At the GLLB-SC level, GeSn3O4 (Cm) (P = 2 GPa) shows a theoretical bandgap of 2.3 eV.

At the RPBE level, PbLiN (P42/mmc) shows a theoretical bandgap of 0.0 eV.

According to optB88-vdW, GeSi3C3Sn (R3m) has a theoretical bandgap of 0.0 eV.

According to DFT (PBEsol), GaInY2Se6 (P-6m2) has a theoretical bandgap of 0.0 eV.